DFT results

formula	space group	theory	remark	K/G	speed of longitudinal sound waves [km/s]	transverse elastic wave velocity vt [km/s]	average speed of sound [km/s]	ΘD [K]	minimum phonon thermal conductivity [W/m-K]
Ta3Nb2Pt	No. 123	DFT (r2SCAN)	metallic, and in good metals electrons carry most of the heat	3.84	4.45	1.96	2.21	253	0.69
Ag2BeSnS4	No. 82	DFT (r2SCAN)	-	3.29	4.49	2.09	2.35	253	0.63